Calculated properties

PBE+D3(BJ) gives Ag$_{2}$Sr(110) surface [Imma] (6.2 Å film) (remark: doubtful: it includes the strain energy of another functional's geometry) a surface formation energy of 0.98 J m-2.

DFT (PBEsol) predicts that InGaTe2 [I222] has a D$_{calc}$ of 6.399 g/cm^3, a mean nearest-neighbour (NN) spacing of 2.862 Å, an a-axis length of 6.843 Å, a cell length b of 8.134 Å, a c-axis length of 8.200 Å and an avg. distance from In to its 4 NNs of 3.109 Å.

DFT (PBE) predicts that H$_{2}$Zn$_{4}$AsPO$_{10}$ [P1] (remark: doubtful) has a hole effective mass (harmonic mean over directions) of 3.169 m_0.

HSE06 hybrid DFT gives NbVSe$_{4}$(001) surface [P2$_{1}$/c] (11.5 Å film) a net spin moment of 0.33 μB per atom.